DFT results

r2SCAN+rVV10 run on Pb4HgSnSe6 (P-3m1) (remark: doubtful) finished: electron effective mass m* = 0.15 mₑ
PBE run on Mg3CdZn2S6 (P3m1, no. 156) (remark: without LO-TO splitting) finished: top zone-centre optical mode = 394 cm^-1
PBEsol run on CaC2-type barium peroxide, uniaxial [100] strain of +2%, laterally clamped finished: electron effective mass m* = 0.57 mₑ
PBE run on Ga3SbAs2 (P3m1, no. 156) finished: lattice parameter a = 4.188 Å, cell length c = 10.26 Å, mass density = 5.123 g/cc, mean nearest-neighbour distance = 2.525 Å